CrO5Sb (C2/c)
functional: r2SCAN+U
shear modulus: 33.0 GPa
Young's modulus: 85.2 GPa
Poisson ratio: 0.29
density: 4.35 g/cm³
hydrostatic bulk modulus: 62.7 GPa
universal anisotropy index: 4.5

Cu2Er2In (P4/mbm)
functional: r2SCAN meta-GGA
field gradient Vzz (Cu): 4.27 ×10²¹ V/m²
field gradient's asymmetry (Cu): 0.84
quadrupole coupling size (Cu): 22.7 MHz
highest NQR line (Cu): 12.6 MHz
field gradient Vzz (In): 9.95 ×10²¹ V/m²
field gradient's asymmetry (In): 0.00